Calculations on Ba4Cl4Si (space group C2/m, no. 12) with r²SCAN (remark: doubtful) yield a hole mass (harmonic mean over directions) of 0.947 m_e.
Calculations on the As2CsNaPt (100) surface (space group Cmcm, no. 63) (10.2-Å-thick slab) with GGA-PBEsol yield a work function of 1.9 eV.
With r²SCAN, we obtain for a Fe dopant on a Mg site (Fe_Mg) in karrooite (MgO5Ti2) (space group Cmcm, no. 63) (1 out of 6) a substitution energy of 3.5 eV.
With GGA-PBEsol, we obtain for neutral antisite Se on the Te sublattice (Se_Te) (site 4 of 5) in SeTe5Zn6 (space group Cm, no. 8) (36-atom supercell, elemental reference states) a defect formation energy of -0.4 eV.
With LAK, we obtain for As2Au3K3 (space group R-3m, no. 166) a hole mass (harmonic mean over directions) of 0.576 m_e.
Calculations on the neutral Sc self-interstitial (Sc_i) in FeScSi (space group P4/nmm, no. 129) (calculated in a cell of 24 atoms) with HSE yield a density of states within about 0.4 eV of the Fermi level of 0.449 states/eV per atom.
Calculations on In2MgRh3 (space group Cmmm, no. 65) with v2-sregTM yield a density of states within about 0.4 eV of the Fermi level of 0.270 states/eV per atom.
Calculations on the (101) surface of Zr5Fe4Rh (space group P4/mmm) (6.2 Å film) with GGA-PBEsol yield a calculated band gap of 0.0 eV.
With r2SCAN+SOC, we obtain for Mg2Y3In (space group P-3m1) a density of states within about 0.4 eV of the Fermi level of 0.769 states/eV per atom.
With HISS, we obtain for Ir2Lu5 (space group C2/c, no. 15) a calculated band gap of 0.0 eV.
With GGA-PBEsol, we obtain for S substituting for Te in Na3TeF (space group Pm-3m) (1 in 8) (remark: doubtful) a refractive index at 193 nm of 1.832 and an extinction coefficient at 193 nm of 2.265.
With r²SCAN, we obtain for the (110) surface of Mg2YAu (space group Cmcm) (12.1 Å film) a work function of 3.8 eV.
Calculations on a Se dopant on a S site (Se_S) (site 2 of 3) in ordered CdS0.6Te0.4 (space group Cm, no. 8) (1 out of 9) with r²SCAN yield a lattice constant a of 7.547 Å, a lattice constant b of 4.357 Å, a lattice constant c of 18.00 Å, a mean distance from the doped site to its 4 nearest neighbours of 2.684 Å and a change in volume per atom of 0.854 %.
Calculations on the Lu2O5Zr (001) surface (space group Cmcm, no. 63) (10.7-Å-thick slab) with GGA-PBEsol yield a calculated band gap of 3.2 eV.
Calculations on a neutral Ti vacancy (V_Ti) (site 2 of 3) in Pt3Ti4 (space group R-3, no. 148) (calculated in a cell of 28 atoms) with HSE yield a density of states within about 0.4 eV of the Fermi level of 0.668 states/eV per atom.
With PBEsol+DMFT, we obtain for Cu2Ni5Ru (space group Immm, no. 71) a largest lasting moment of a d shell in the paramagnet of 0.465 μB, a largest instantaneous moment of a d shell of 1.582 μB and a mass enhancement of the quasiparticles of 1.765.
Calculations on the (001) surface of BiGaO3 (space group Pnma) (10.8 Å film) with SCAN+rVV10 (remark: doubtful: the cells may differ in a second way, such as a distortion that only some of them made, so their differences needn't come from the stated change) yield an electron affinity of 2.3 eV.
Calculations on a Ca dopant on an Y site (Ca_Y) in B4Y (space group P4/mbm, no. 127) (1 out of 8) with GGA-PBEsol yield a substitution energy of 1.1 eV.
With HISS, we obtain for the CFeN2 (11-20) surface (space group P63/mmc, no. 194) (4.6-Å-thick slab) (remark: not the ground state) a largest spin moment on one atom of 3.499 μB.
Calculations on AlCa2Cu4Zn3 (space group P-4m2, no. 115) with HISS yield a density of states within about 0.4 eV of the Fermi level of 0.333 states/eV per atom.
With TASK, we obtain for Ir4Mn (space group I4/m, no. 87) (remark: not the ground state) a density of states within about 0.4 eV of the Fermi level of 0.732 states/eV per atom, a spin polarisation near the Fermi level of 23.68 % and a largest spin moment on one atom of 3.914 μB.
Calculations on ZrTi2AgN (space group P4/mmm) with PET-MAD-S 1.6 (machine-learned potential) yield a shear modulus (Hill average) of 60.84 GPa, a Young's modulus (Hill average) of 161.6 GPa, an elastic constant C11 of 247.3 GPa, an elastic constant C12 of 147.9 GPa, an elastic constant C13 of 86.54 GPa and an elastic constant C33 of 273.5 GPa.
Calculations on an Ag dopant on a Zn site (Ag_Zn) (site 6 of 6) in OZn (space group P3m1, no. 156) (5.56% Ag-doped) with HSE yield a calculated widest gap near the Fermi level of 1.382 eV, a calculated gap between filled and empty levels of 0.203 eV, a net spin moment of the cell of 1 μB and a largest spin moment on one atom of 0.383 μB. In the lab, undoped OZn (wurtzite, P63mc) shows a band gap of 3.4 eV (300 K).
With HISS, we obtain for a (100) surface slab of Ga4LaTi2 (with a thickness of about 14 Å, orientation given in the ordered crystal's own axes) a density of states within about 0.2 eV of the Fermi level of 0.682 states/eV per atom.